Simulation summary

[DFT (r2SCAN)] Mn16Ge3SbTe8 (space group C2/m): max. atomic moment = 4.07 Bohr magnetons, Js = 0.00 T, absolute value of the spin polarization at EF = 0.00 %, lowest energy among non-FM spin configurations, referenced to FM = -310 meV per magnetic atom
[DFT (r2SCAN)] SrFe2Si2 (space group I4/mmm): max. atomic moment = 2.12 Bohr magnetons, Js = 0.00 T, absolute value of the spin polarization at EF = 0.00 %, lowest energy among non-FM spin configurations, referenced to FM = -32 meV per magnetic atom